CsCl-type RuSi (space group Pm-3m), (111) surface, ending in half a plane of Si over Ru; r2SCAN; E_surf 2.2 J/m2
CdI2-type PdTe2(01-11) slab, outermost layer Te, subsurface Pd; r²SCAN+rVV10; E_surf 0.6 J/m2
Co21Ga2B6 (space group Fm-3m), (100) surface, ending in half a plane of Ga over B; r2SCAN; E_surf 2.4 J/m2
HoHSe(11-22) slab (space group P-6m2, #187), outermost layer half a layer of HoHSe, subsurface HoHSe; r2SCAN; E_surf 1.1 J/m2
α-BaCu2S2(210) slab, outermost layer Cu, subsurface Cu and Ba; r2SCAN; E_surf 0.5 J/m2
Mg13Al14(310) slab (space group Im-3m, #229), outermost layer Mg, subsurface Mg2Al2; r2SCAN; E_surf 0.8 J/m2
BPS4 (space group I222), (010) surface, ending in 2 S over BP; r²SCAN+rVV10; E_surf 0.1 J/m2
C7H7NO5U(01-2) slab (space group P-1, #2), outermost layer H (out of O2H3), subsurface O2H2 (out of O2H3) and C; r²SCAN+rVV10; E_surf 0.2 J/m2
Sr2Pd2Al(010) slab (space group Fdd2, #43), outermost layer half a layer of Al, subsurface Sr; r2SCAN; E_surf 0.9 J/m2
CuZnCr4Se8(110) slab (space group F-43m, #216), outermost layer half a layer of Se, subsurface half a layer of Cr, half a layer of Se and CuZnCr2Se4; r2SCAN; E_surf 0.8 J/m2
K3BP2(001) slab (space group C2/c, #15), outermost layer K, subsurface P; r²SCAN+rVV10; E_surf 0.4 J/m2
CsB3O5(011) slab (space group P212121, #19), outermost layer O, subsurface CsB; r2SCAN; E_surf 0.5 J/m2